First-principles data

rhombohedral MnGeF6 (space group R-3, No. 148) | r²SCAN+U | average volume per atom: 12.7 Å³/atom
YZrF7 (space group P21/m) | DFT (PBE) | crystallographic density D_x: 3.60 g/cm3 | energy above the lowest-energy combination of other phases: -18 meV/atom | energy of cohesion: 5.98 eV per atom
tetragonal LiFeS2 (space group I-42d, No. 122) | r2SCAN meta-GGA | average volume per atom: 19.7 Å³/atom
orthorhombic BaP2N4 (space group Ima2, No. 46) | r2SCAN meta-GGA | shear modulus: 67.5 GPa | Young's modulus of elasticity: 173 GPa
trigonal BaMg2Sb2 (space group P-3m1, No. 164) | r²SCAN+rVV10 | crystallographic density D_x: 4.44 g/cm3 | energy above the lowest-energy combination of other phases: -130 meV/atom | energy of cohesion: 3.25 eV per atom; vs measured: density 4.47 g/cm³ (Al2CaSi2 type, X-ray density)
monoclinic Yb2InTaO6 (space group P2_1/c, No. 14) | r2SCAN meta-GGA | average volume per atom: 12.5 Å³/atom
tetragonal MgTa4C5 (space group I4/mmm, No. 139) | r2SCAN meta-GGA | ΔE_f: -0.46 eV per atom
Co3TiO5 (space group C2) | r²SCAN+U (remark: the magnetic order is undecided) | magnetization M: 0.00 μ_B/atom
GdLu2ScAl4 (space group P4/mmm) | r2SCAN meta-GGA | ΔE_f: -0.42 eV per atom
monoclinic CsNiO2 (space group C2/c, No. 15) | r2SCAN meta-GGA | ΔE_f: -1.31 eV per atom
BaCuSb (space group P63/mmc) | DFT (PBEsol) | magnetization M: 0.00 μ_B/atom
cubic Ni3Bi2S2 (space group I2_13, No. 199) | r2SCAN meta-GGA | crystallographic density D_x: 8.56 g/cm3 | energy of cohesion: 3.81 eV per atom | electronic density of states at the Fermi level N(E_F): 0.238 per eV per atom; vs measured: Ni3Bi2S2 (parkerite, Pmc21): density 8.4 g/cm³
monoclinic Li2Mn2O5 (space group C2/m, No. 12) | r²SCAN+U (remark: the magnetic order is undecided) | largest atomic magnetic moment: 2.60 μ_B | saturation magnetization: 0.83 T | magnetic energy difference ΔE = E_other − E_FM (lowest-energy other order): 0.0 meV per magnetic atom
tetragonal CsNbN2 (space group I-42d, No. 122) | DFT (PBE) | average volume per atom: 21.7 Å³/atom
tetragonal KGdTe4 (space group P4/nbm, No. 125) | DFT (PBE) | crystallographic density D_x: 5.54 g/cm3 | energy above the lowest-energy combination of other phases: -1 meV/atom | energy of cohesion: 3.32 eV per atom
orthorhombic VP2O7 (space group Fdd2, No. 43) | r²SCAN+rVV10 | calculated energy band gap: 1.92 eV